Computed values

| Compound | Symmetry | Case | Method | Remark | E_surf [J m-2] |
|---|---|---|---|---|---|
| LiFeN(11-20) surface | P63mc | film thickness 7.3 Å | PET-OMat-S (machine-learned potential) | - | 1.32 |
| Co2Al5(100) surface | C2/m | film thickness 8.4 Å | optB88-vdW | doubtful: it includes the strain energy of another functional's geometry | 1.52 |
| GaAlPSb(11-20) surface | R3m | film thickness 4.2 Å | SevenNet-l3i5 (machine-learned potential) | - | 0.41 |
| fcc La(001) surface | Fm-3m | film thickness 10.3 Å | LDA | doubtful: it includes the strain energy of another functional's geometry | 0.87 |
| Co2Si | Pnma | (100) surface, 4.8 Å film | r²SCAN | doubtful: it includes the strain energy of another functional's geometry | 2.08 |
| VW3(010) surface | Cmmm | film thickness 11.1 Å | WC | doubtful: it includes the strain energy of another functional's geometry | 3.43 |
| TaW2Mo2(110) surface | I4/mmm | film thickness 9.0 Å | GGA-PBEsol | doubtful: it includes the strain energy of another functional's geometry | 3.44 |
| CoCu2(001) surface | I4/mmm | film thickness 22.0 Å | PET-OMat-S (machine-learned potential) | - | 1.59 |